compound; case; theory; remark; mean energy of reaction per molecule [eV]; reaction energy for refilling the vacancy left by the most weakly bound molecule [eV]
monoclinic ZrO₂(1̄11), hydroxylated (4.5 bridging OH per nm²); full inhibitor layer of acetic acid (bound by AcOH + OH* → C2H3O2* + H2O), 1.33 nm² supercell, coverage of 4.5 molecules/nm²; rev-vdW-DF2//r2SCAN+rVV10; r2SCAN+rVV10 missed its lab check on layers' densities and losses; -0.72; -0.17
bare TiN(100) surface; full inhibitor layer of hexamethyldisilazane (bound by SiMe3(NHSiMe3) → Si2C6H18N* + ½ H2), 1.78 nm² supercell, coverage of 1.7 molecules/nm²; RPBE//r2SCAN+rVV10; "r2SCAN+rVV10 missed its lab check on layers' densities and losses; its electronic state is in doubt"; 1.51; 1.59
OH-terminated amorphous TiO₂ (4.1 OH nm⁻²); full inhibitor layer of acetylacetone (enol) (bound by Hacac + OH* → C5H7O2* + H2O), 1.46 nm² supercell, coverage of 2.0 molecules/nm²; HSE06-D3(BJ)//r2SCAN+rVV10; "r2SCAN+rVV10 missed its lab check on layers' densities and losses; one patch of a glass that a learned potential made; sensitive to the site"; -0.62; -0.16
OH-terminated amorphous HfO₂ (6.7 OH nm⁻²); full inhibitor layer of HCOOH (bound by HCOOH + OH* → CHO2* + H2O), 1.19 nm² supercell, coverage of 6.7 molecules/nm²; optB88-vdW//r2SCAN+rVV10; "r2SCAN+rVV10 missed its lab check on layers' densities and losses; one patch of a glass that a learned potential made"; -0.35; 0.17
wz-CoO(0001) with 5.7 bridging OH nm⁻², as a model of the native oxide on cobalt; full inhibitor layer of acetylacetone (enol) (bound by Hacac + OH* → C5H7O2* + H2O), 1.40 nm² supercell, coverage of 2.8 molecules/nm²; optB88-vdW//r2SCAN+rVV10; "r2SCAN+rVV10 missed its lab check on layers' densities and losses; this method nearly closes the oxide's gap"; -0.82; -0.62
bare ruthenium(0001); full inhibitor layer of butyl(dimethylamino)dimethylsilane (bound by SiMe2(nBu)(NMe2) → SiC8H20N* + ½ H2), 1.57 nm² supercell, coverage of 1.9 molecules/nm²; rev-vdW-DF2//r2SCAN+rVV10; r2SCAN+rVV10 missed its lab check on layers' densities and losses; -1.23; -0.95
bare copper(100); full inhibitor layer of (dimethylamino)trimethylsilane (bound by SiMe3(NMe2) → SiC5H14N* + ½ H2), 1.01 nm² supercell, coverage of 2.0 molecules/nm²; r2SCAN+rVV10; "this method missed its lab check on layers' densities and losses; the full layer is unfavourable at 200 °C and 100 Pa"; -0.43; -0.29
OH-terminated amorphous Al₂O₃ (7.2 OH nm⁻²); full inhibitor layer of octylphosphonic acid (bound by OctPO3H2 → OctPO3H2*), 1.11 nm² supercell, coverage of 4.5 molecules/nm²; optB88-vdW//r2SCAN+rVV10; "r2SCAN+rVV10 missed its lab check on layers' densities and losses; one patch of a glass that a learned potential made; some protons have moved; the slab has a lower form"; -2.50; -2.42
bare tungsten(110); full inhibitor layer of pentanenitrile (bound by BuCN → C5H8N* + ½ H2), 1.48 nm² supercell, coverage of 2.7 molecules/nm²; r2SCAN+rVV10; this method missed its lab check on layers' densities and losses; -3.30; -2.73
a-Si₃N₄ surface bearing 4.3 NH₂ groups and 4.3 NH groups per nm²; full inhibitor layer of 1-octanethiol (bound by OctSH + NH2* → C8H17S* + NH3), 1.16 nm² supercell, coverage of 3.4 molecules/nm²; ωB97M-V//r2SCAN+rVV10; "r2SCAN+rVV10 missed its lab check on layers' densities and losses; one patch of a glass that a learned potential made; the slab has a lower form; this layer may not form"; -0.59; -0.62
bare cobalt(0001); full inhibitor layer of butylphosphonic acid (bound by BuPO3H2 → PC4H10O3* + ½ H2), 1.47 nm² supercell, coverage of 5.4 molecules/nm²; rev-vdW-DF2//r2SCAN+rVV10; r2SCAN+rVV10 missed its lab check on layers' densities and losses; -1.70; -1.48
amorphous SiO2 with 4.1 OH per nm²; full inhibitor layer of acetic acid (bound by AcOH + OH* → C2H3O2* + H2O), 1.45 nm² cell, 3.4 molecules per nm²; rev-vdW-DF2//r2SCAN+rVV10; "r2SCAN+rVV10 missed its lab check on layers' densities and losses; one patch of a glass that a learned potential made; the slab has a lower form"; 0.12; 0.13
bare platinum(111); full inhibitor layer of bis(dimethylamino)dimethylsilane (bound by SiMe2(NMe2)2 → SiC6H17N2* + ½ H2), 1.67 nm² supercell, coverage of 1.2 molecules/nm²; optB88-vdW//r2SCAN+rVV10; "r2SCAN+rVV10 missed its lab check on layers' densities and losses; another form might fill its gaps"; -1.41; -1.05
H-terminated Si(100)-(2×1), one H per surface dimer atom; full inhibitor layer of aniline (bound by aniline → C6H6N* + H*, opening a bond of the surface), 1.18 nm² supercell, coverage of 3.4 molecules/nm²; optB88-vdW//r2SCAN+rVV10; "r2SCAN+rVV10 missed its lab check on layers' densities and losses; this layer may not form"; -0.80; -0.71
OH-terminated amorphous Ta₂O₅ (4.7 OH nm⁻²); full inhibitor layer of pyridine (bound by pyridine → pyridine*), 1.27 nm² supercell, coverage of 1.6 molecules/nm²; r2SCAN+rVV10; "this method missed its lab check on layers' densities and losses; one more molecule would fit; one patch of a glass that a learned potential made; the slab has a lower form"; -1.40; -1.31
bare molybdenum(110); full inhibitor layer of butylphosphonic acid (bound by BuPO3H2 → PC4H10O3* + ½ H2), 1.54 nm² supercell, coverage of 5.9 molecules/nm²; rev-vdW-DF2//r2SCAN+rVV10; "r2SCAN+rVV10 missed its lab check on layers' densities and losses; its electronic state is in doubt"; -2.49; -1.03
Cu2O(100) with 5.6 bridging OH per nm² (a model of copper's native oxide); full inhibitor layer of aniline (bound by aniline + OH* → C6H6N* + H2O), 1.43 nm² cell, 4.2 molecules per nm²; HSE06-D3(BJ)//r2SCAN+rVV10; r2SCAN+rVV10 missed its lab check on layers' densities and losses; -0.61; -0.71
amorphous WO3 with 4.1 OH per nm² (a model of tungsten's native oxide); full inhibitor layer of butylphosphonic acid (bound by BuPO3H2 + OH* → PC4H10O3* + H2O), 1.46 nm² cell, 1.4 molecules per nm²; HSE06-D3(BJ)//r2SCAN+rVV10; "r2SCAN+rVV10 missed its lab check on layers' densities and losses; one more molecule would fit; one patch of a glass that a learned potential made"; -1.26; -1.28